First-principles data

According to rev-vdW-DF2, a Se-on-I substitution (Se$_\text{I}$) in demicheleite-(I) (BiSI) [Pnma, no. 62] (1 in 8) has a substitution energy of 1.83 eV.
At the DFT (PBE) level, Cd2Hg4S3Te3 [P3m1] shows a formation energy of -0.33 eV per atom.
At the DFT (PBE) level, a (110) slab of TiNb$_{4}$N$_{5}$ [I4/mmm, no. 139] (6.6 Å film) shows a mean distance to the nearest neighbour of 2.109 Å, a distance between the film's outermost nuclei of 4.613 Å and a shortest distance between two atoms of 2.016 Å.
According to WC, a (001) slab of B1 PbTe (6.4 Å film) has a surface energy of 0.19 J/m².
According to DFT (PBE), TiZrSi$_{2}$O$_{8}$ [P1, no. 1] has a mean distance from Zr to its 4 nearest neighbours of 1.948 Å.
According to DFT (r2SCAN), the (100) surface of Sr2HfZrO6 [I4/m] (11.6 Å film) has an electron affinity of 1.81 eV.
According to DFT (PBEsol), a neutral vacancy on the K sublattice (V$_\text{K}$) in Ni$_{2}$KSe$_{2}$ [I4/mmm, no. 139] (25-atom cell) has a mean outward shift of the defect site's first shell of neighbours of -0.015 Å and a largest shift of a host atom of 0.097 Å.
According to DFT (r2SCAN), the (11-20) K4ZnP2 surface [R-3m, no. 166] (d_slab = 14.2 Å) has a surface energy of 0.35 J/m².
According to DFT (PBE), a (11$\bar{2}$0) slab of Ga$_{5}$P$_{4}$As [R3m, no. 160] (3.9 Å film) has a mean distance to the nearest neighbour of 2.323 Å, a distance between the film's outermost nuclei of 2.676 Å and a shortest distance between two atoms of 2.306 Å.
Measurements on SnS2 (P-3m1) find a band gap of 2.27 eV (monolayer). At the DFT (r2SCAN) level, a 2D form of 2H-SnS$_{2}$ (3 layers) shows a computed band gap of 1.78 eV.
According to DFT (r2SCAN), a neutral vacancy on the Mg sublattice (V$_\text{Mg}$) (site 2 of 3) in Zn$_{2}$CdMg$_{3}$Se$_{6}$ [P3m1, no. 156] (36-atom cell) (remark: doubtful: the moment doesn't fit the electron count, so bands are partly filled on this k-mesh) has a computed widest gap near the Fermi level of 1.640 eV and a computed gap between filled and empty levels of 0.000 eV.
According to MACE-MPA-0 (machine-learned potential), a Ge-on-Si substitution (Ge$_\text{Si}$) in CaLi$_{2}$SiO$_{4}$ [I$\bar{4}$2m, no. 121] (1 in 4) has a substitution energy of 3.51 eV.